Crystal & Symmetry & System & experiment & Functional & Result \\
\hline
orthorhombic Sr₃Zr₂O₇ & Ccce & - & - & r2SCAN & density ρ 5.22 g/cc; decomposition energy ΔE_d (compound minus competing phases) 16 meV/atom; energy of cohesion 6.53 eV atom⁻¹ \\
monoclinic Sn₁₆(AsF₃)(BF₄)₇F₂₅ & Cm & - & - & r²SCAN+rVV10 & density ρ 4.20 g/cc; decomposition energy ΔE_d (compound minus competing phases) 18 meV/atom; energy of cohesion 4.58 eV atom⁻¹ \\
rhombohedral Zr₇TiV₁₆O₅₆ & R3̄ & - & - & r2SCAN & density ρ 2.89 g/cc; decomposition energy ΔE_d (compound minus competing phases) 1 meV/atom; energy of cohesion 6.35 eV atom⁻¹ \\
hexagonal Sr₃Co(CN)₃ & P6₃/m & - & - & r2SCAN & density ρ 3.78 g/cc; decomposition energy ΔE_d (compound minus competing phases) -92 meV/atom; energy of cohesion 5.46 eV atom⁻¹ \\
hexagonal ScNi₃Ga₂ & P6₃/mmc & - & - & r2SCAN & density ρ 7.45 g/cc; decomposition energy ΔE_d (compound minus competing phases) -16 meV/atom; energy of cohesion 4.50 eV atom⁻¹; DOS at E_F 0.45 per eV per atom \\
tetragonal ScZr₄Te₄ & I4/m & - & - & r²SCAN+rVV10 & density ρ 6.73 g/cc; energy of cohesion 5.19 eV atom⁻¹; DOS at E_F 0.678 per eV per atom \\
trigonal Sr₂₄Hf₅SiO₃₆ & P3̄ & - & - & r2SCAN & density ρ 5.88 g/cc; decomposition energy ΔE_d (compound minus competing phases) 94 meV/atom; energy of cohesion 5.93 eV atom⁻¹ \\
monoclinic Ni₅B₂ & C2/c & - & - & PBEsol & density ρ 8.31 g/cc; decomposition energy ΔE_d (compound minus competing phases) 4 meV/atom; DOS at E_F 0.48 per eV per atom \\
SC16 GaAs & Pa3̄ & - & GaAs (F-43m): density = 5.32 g/cm³ (semi-insulating), cohesive energy = 3.26 eV per atom (printed per chemical bond, four bonds per atom pair) & r2SCAN & density ρ 5.70 g/cc; decomposition energy ΔE_d (compound minus competing phases) 164 meV/atom; energy of cohesion 3.14 eV atom⁻¹; DOS at E_F 0.00 per eV per atom \\
Ge3As2Se6 & R-3m & - & - & optB86b-vdW & density ρ 5.62 g/cc; decomposition energy ΔE_d (compound minus competing phases) 9 meV/atom \\
monoclinic Sb₂AsS₂ & C2/m & - & density = 5.21 g/cm³ (pääkkönenite, calculated from X-ray cell) & r²SCAN+rVV10 & density ρ 5.17 g/cc; decomposition energy ΔE_d (compound minus competing phases) -9 meV/atom; energy of cohesion 3.17 eV atom⁻¹ \\
rhombohedral Cd₄ZnTe₅ & R3m & - & - & r²SCAN+rVV10 & density ρ 5.75 g/cc; decomposition energy ΔE_d (compound minus competing phases) 14 meV/atom; energy of cohesion 2.46 eV atom⁻¹ \\
cubic RhInSb & F4̄3m & - & - & r2SCAN & density ρ 8.81 g/cc; decomposition energy ΔE_d (compound minus competing phases) 46 meV/atom; energy of cohesion 3.89 eV atom⁻¹; DOS at E_F 0.41 per eV per atom \\
cubic Ta₇W₈Zn & P4̄3m & spin-paired calculation & - & r2SCAN & density ρ 17.49 g/cc; energy of cohesion 7.56 eV atom⁻¹; DOS at E_F 0.544 per eV per atom \\
orthorhombic LiAlSe₂ & Pna2₁ & - & - & r2SCAN & density ρ 3.42 g/cc; decomposition energy ΔE_d (compound minus competing phases) -101 meV/atom; energy of cohesion 3.82 eV atom⁻¹ \\
hexagonal TbCu₂Ga₃ & P6/mmm & - & - & r2SCAN & density ρ 8.50 g/cc; decomposition energy ΔE_d (compound minus competing phases) 44 meV/atom; DOS at E_F 0.25 per eV per atom \\
orthorhombic SrNi₂Cd & Pmma & - & - & r2SCAN & density ρ 6.71 g/cc; decomposition energy ΔE_d (compound minus competing phases) 60 meV/atom; energy of cohesion 3.15 eV atom⁻¹; DOS at E_F 0.66 per eV per atom \\
orthorhombic CaLaGa₃OS₆ & Cmm2 & - & - & r2SCAN & density ρ 3.76 g/cc; decomposition energy ΔE_d (compound minus competing phases) 1 meV/atom; energy of cohesion 4.58 eV atom⁻¹ \\
orthorhombic SrCu₂Se₂ & Pnma & - & - & r2SCAN & density ρ 6.08 g/cc; decomposition energy ΔE_d (compound minus competing phases) 35 meV/atom; energy of cohesion 3.94 eV atom⁻¹ \\
tetragonal Ba₃LaIn₄ & P4/mmm & - & - & r2SCAN & density ρ 5.70 g/cc; decomposition energy ΔE_d (compound minus competing phases) 50 meV/atom; energy of cohesion 3.00 eV atom⁻¹; DOS at E_F 0.44 per eV per atom \\
hexagonal LaAg₂Zn₃ & P6/mmm & - & - & r2SCAN & density ρ 7.95 g/cc; decomposition energy ΔE_d (compound minus competing phases) -2 meV/atom; energy of cohesion 2.64 eV atom⁻¹; DOS at E_F 0.49 per eV per atom \\
rhombohedral GaGeSe & R3̄m & - & - & r²SCAN+rVV10 & density ρ 5.09 g/cc; decomposition energy ΔE_d (compound minus competing phases) 8 meV/atom; energy of cohesion 3.71 eV atom⁻¹ \\
rhombohedral La₂Ni₃Ge & R3̄m & - & - & r2SCAN & density ρ 8.38 g/cc; decomposition energy ΔE_d (compound minus competing phases) 155 meV/atom; energy of cohesion 4.65 eV atom⁻¹; DOS at E_F 0.81 per eV per atom \\
monoclinic Co₁₂Al₃₆Cl & Cm & spin-paired calculation & - & r2SCAN & density ρ 4.10 g/cc; energy of cohesion 4.15 eV atom⁻¹; DOS at E_F 0.229 per eV per atom \\
monoclinic In₁₂IrV₃O₂₈ & Cm & - & - & r2SCAN & density ρ 6.80 g/cc; decomposition energy ΔE_d (compound minus competing phases) 73 meV/atom; energy of cohesion 4.81 eV atom⁻¹ \\
rhombohedral La₂C & R3̄m & - & - & r2SCAN & density ρ 5.68 g/cc; decomposition energy ΔE_d (compound minus competing phases) -32 meV/atom; energy of cohesion 5.38 eV atom⁻¹; DOS at E_F 0.62 per eV per atom \\
triclinic CoIn₈(PF₆)₇F₆ & P1̄ & - & - & r2SCAN & density ρ 3.69 g/cc; energy of cohesion 3.96 eV atom⁻¹ \\
Er2Ir2In & P4/mbm & - & - & r2SCAN & density ρ 13.36 g/cc; decomposition energy ΔE_d (compound minus competing phases) 89 meV/atom; DOS at E_F 0.43 per eV per atom \\
triclinic Cu₇RuV₈O₃₂ & P1 & - & - & r²SCAN+U+rVV10 & density ρ 4.78 g/cc; decomposition energy ΔE_d (compound minus competing phases) 100 meV/atom \\
rhombohedral HgCd₄Se₅ & R3m & - & - & r²SCAN+rVV10 & density ρ 6.09 g/cc; decomposition energy ΔE_d (compound minus competing phases) 7 meV/atom; energy of cohesion 2.58 eV atom⁻¹ \\
orthorhombic InSbSe & Pnma & - & - & vdW-DF3-opt2 & density ρ 5.83 g/cc; decomposition energy ΔE_d (compound minus competing phases) 26 meV/atom \\
monoclinic ZrTa₃N₆ & P2₁/m & - & - & PBEsol & density ρ 11.05 g/cc; decomposition energy ΔE_d (compound minus competing phases) 1 meV/atom; DOS at E_F 0.19 per eV per atom \\